Calculated properties

HfTiSe4, sheet by GGA-PBE (remark: doubtful) -> near-Fermi-level density of states (DOS, window half-width ≈ 0.2 eV) 0.172 states/eV per atom
Mg₂AsH (P4/mmm) by r²SCAN (remark: without LO-TO splitting) -> maximum zone-center phonon frequency (no LO-TO splitting) 883 cm⁻¹